Computed values

Q: What does DFT-LDA give for titanium arsenide (P-6m2) (biaxially strained by -3% in the (0001) plane, cell otherwise fixed)?
A: The lowest optical phonon at the zone centre (negative if imaginary) is 276.4 cm⁻¹.

Q: What does HSE06 hybrid DFT give for MoAlB4 (P6/mmm) (-2.4% uniaxial strain along [1-100])?
A: The lowest optical phonon at the zone centre (negative if imaginary) is 131.6 cm⁻¹.

In the lab, unstrained HfO2 (monoclinic, P21/c) shows a thermal conductivity of 1.67 W/(m K) (311 K). In the lab, unstrained HfO2 (phase not stated) shows an electronic permittivity of 4 (refractive index squared), a thermal conductivity of 1.14 W/(m K) (298 to 698 K) and a thermal conductivity of 1.73 W/(m K) (ceramic).
Task: estimate the r2SCAN meta-GGA result for tetragonal hafnium oxide (-1% uniaxial strain parallel to [110]).
Answer: lowest optical phonon at the zone centre (negative if imaginary) 66.93 cm⁻¹, mean electronic relative permittivity 4.727, mean lattice thermal conductivity at 300 K 4.350 W/(m K), lattice thermal conductivity across the c axis at 300 K 4.737 W/(m K), lattice thermal conductivity along the c axis at 300 K 3.575 W/(m K) and mean lattice thermal conductivity at 300 K with a single isotope of each element 4.353 W/(m K)

Q: What does GGA-PBEsol give for O₂P₂Te (I4/mmm)?
A: The lowest optical phonon at the zone centre (negative if imaginary) is -382.8 cm⁻¹.

Task: estimate the PET-OMat-S (machine-learned potential) result for HfWVN3 (Imm2).
Answer: lowest optical phonon at the zone centre (negative if imaginary) -91.87 cm⁻¹

Task: estimate the MACE-MPA-0 (machine-learned potential) result for TiCr2 (Fd-3m) (+1.5% biaxial strain in the (001) plane).
Answer: lowest optical phonon at the zone centre (negative if imaginary) 172.6 cm⁻¹

Q: What does r2SCAN meta-GGA give for AlGa3S6 (P1)?
A: The lowest optical phonon at the zone centre (negative if imaginary) is 78.91 cm⁻¹.

Q: What does r2SCAN meta-GGA give for AsGa₄N₂P (Pm)?
A: The lowest optical phonon at the zone centre (negative if imaginary) is 69.21 cm⁻¹.

Q: What does r2SCAN meta-GGA give for Cd₃Hg₂SeTe₄ (R3m)?
A: The lowest optical phonon at the zone centre (negative if imaginary) is 16.37 cm⁻¹.

Q: What does r²SCAN+D3(BJ)-ATM give for CaLi₂Na₂P₂ (R-3m)?
A: The lowest optical phonon at the zone centre (negative if imaginary) is 137.2 cm⁻¹, the mean electronic relative permittivity is 6.492 and the long-wavelength refractive index (mean over directions) is 2.548.

Q: What does GGA-PBEsol give for GaAl2P3 (I-4m2) (-2% biaxial strain in the (001) plane)?
A: The lowest optical phonon at the zone centre (negative if imaginary) is 105.4 cm⁻¹, the mean lattice thermal conductivity at 300 K is 40.04 W/(m K), the lattice thermal conductivity across the c axis at 300 K is 43.91 W/(m K) and the mean lattice thermal conductivity at 300 K with a single isotope of each element is 40.87 W/(m K).

Task: estimate the r2SCAN meta-GGA result for 2H delafossite silver aluminate (+1.5% (11-20) biaxial strain).
Answer: lowest optical phonon at the zone centre (negative if imaginary) 55.05 cm⁻¹, mean electronic relative permittivity 5.350 and long-wavelength refractive index (mean over directions) 2.313

Task: estimate the GGA-PBEsol result for AsIn₃O₄ (P6₃).
Answer: lowest optical phonon at the zone centre (negative if imaginary) 42.66 cm⁻¹

Q: What does GGA-PBEsol give for Ag₂GaInSe₂Te₂ (C2) (+1% (001) biaxial strain)?
A: The lowest optical phonon at the zone centre (negative if imaginary) is 26.41 cm⁻¹.

Task: estimate the GGA-PBEsol result for AuH₂Na (R-3m).
Answer: lowest optical phonon at the zone centre (negative if imaginary) 142.0 cm⁻¹, mean electronic relative permittivity 6.650 and long-wavelength refractive index (mean over directions) 2.579

Q: What does HSE06 hybrid DFT give for Ni₂PSiY (I4mm)?
A: The lowest optical phonon at the zone centre (negative if imaginary) is 153.3 cm⁻¹.

Task: estimate the r²SCAN+D3(BJ) result for HfS₃Se₅Sn₃ (P3m1) (+1% uniaxial strain parallel to [11-20]).
Answer: lowest optical phonon at the zone centre (negative if imaginary) 14.37 cm⁻¹

Task: estimate the GGA-PBEsol result for ordered GeSe₀.₈Te₀.₂ (Immm).
Answer: lowest optical phonon at the zone centre (negative if imaginary) -85.61 cm⁻¹

Q: What does GGA-PBEsol give for AuMoZr₂ (P4/mmm) (remark: doubtful: differences from other cells or methods may come from unequal k-meshes, smearings or other settings)?
A: The lowest optical phonon at the zone centre (negative if imaginary) is 104.4 cm⁻¹.

Task: estimate the r2SCAN meta-GGA result for TiVPd2Si4 (P4/mmm).
Answer: lowest optical phonon at the zone centre (negative if imaginary) 78.92 cm⁻¹

Q: What does PET-OMat-S (machine-learned potential) give for Ba₂Bi₂Mg₂O (P6₃/mmc)?
A: The lowest optical phonon at the zone centre (negative if imaginary) is 30.57 cm⁻¹, the mean lattice thermal conductivity at 300 K is 1.972 W/(m K), the lattice thermal conductivity across the c axis at 300 K is 2.065 W/(m K), the lattice thermal conductivity along the c axis at 300 K is 1.786 W/(m K) and the mean lattice thermal conductivity at 300 K with a single isotope of each element is 1.975 W/(m K).

Q: What does r2SCAN meta-GGA give for BaCaPd (P21/m) (on the lattice of BaCaNi)?
A: The lowest optical phonon at the zone centre (negative if imaginary) is 57.45 cm⁻¹.

Q: What does EAM (force field) give for trinickel aluminide (Fm-3m)?
A: The lowest optical phonon at the zone centre (negative if imaginary) is 184.7 cm⁻¹.

Q: What does PET-OMat-S+D3(BJ) (machine-learned potential) give for AlCaGaTe₄ (P4/nbm)?
A: The lowest optical phonon at the zone centre (negative if imaginary) is 50.60 cm⁻¹.